DFT results

r2SCAN+rVV10 predicts that the band of the N-C stretch of CH3 bonded to N (mixed with the N-C stretch of CH2 bonded to C and N; one mode per cell) at the reacting site after the step O-H* + (O)2Hf(NEtMe)2* → (O)3Hf(NEtMe)* + HNEtMe (earlier: Hf(NEtMe)4 binds at O-H and loses NEtMe as HNEtMe, then the grafted group loses NEtMe as HNEtMe to another O-H) on amorphous SiO<sub>2</sub> surface with 4.1 OH groups per nm² (1.5 nm² cell) (remark: such values missed their lab check in r2SCAN+rVV10; one small patch, and a learned potential made the glass; the product may have lower forms) has a harmonic normal-mode frequency of 1168 cm^-1.